Calculated properties

Hg$_2$P$_2$Se$_6$ [P$\bar{3}$1c] by r2SCAN+rVV10 -> mass that the first step takes up as O2 8.5 %
Rb$_3$AsTe$_3$ [P$\bar{1}$] by r2SCAN+rVV10 -> mass that the first step takes up as O2 4.5 %
CsCuSe4 [P21] by r2SCAN -> mass that the first step takes up as O2 6.2 %
Hg$_2$GeS$_4$ [I$\bar{4}$] by r2SCAN+rVV10 -> mass that the first step takes up as O2 5.3 %
Tl$_4$Nb$_2$S$_{11}$ [C2] by r2SCAN+rVV10 -> mass that the first step takes up as O2 5.9 %
CsCu$_3$Se$_2$ [R$\bar{3}$m] by r2SCAN -> mass that the first step takes up as O2 6.0 %
Tb$_2$SnS$_5$ [Pbam] by r2SCAN -> mass that the first step takes up as O2 1.8 %
Cs2NiSe4 [C2/m] by r2SCAN+rVV10 -> mass that the first step takes up as O2 1.2 %
Rb$_3$SbSe$_4$ [I$\bar{4}$3m] by r2SCAN+rVV10 -> mass that the first step takes up as O2 6.3 %
Se4S4 [P2/c] by r2SCAN+rVV10 -> mass that the first step takes up as O2 28.8 %
Ge$_2$P$_2$S$_6$ [P2$_1$/c] by r2SCAN+D4 -> mass that the first step takes up as O2 7.6 %
CdAs$_2$Te$_4$ [R$\bar{3}$m] by r2SCAN -> mass that the first step takes up as O2 6.2 %
Pd$_3$Se$_2$S$_4$ [P2$_1$/c] by r2SCAN -> mass that the first step takes up as O2 10.6 %
NaBaAs [P6$_3$mc] by r2SCAN+rVV10 -> mass that the first step takes up as O2 2.3 %
Na$_4$Sr$_2$SnAs$_4$ [P6$_3$cm] by r2SCAN+rVV10 -> mass that the first step takes up as O2 1.3 %
LiInS$_2$ [Pm] by r2SCAN -> mass that the first step takes up as O2 13.8 %
CsKTe3 [Cmc21] by r2SCAN+rVV10 -> mass that the first step takes up as O2 4.3 %
Tl$_3$PS$_4$ [P$\bar{1}$] by r2SCAN -> mass that the first step takes up as O2 6.2 %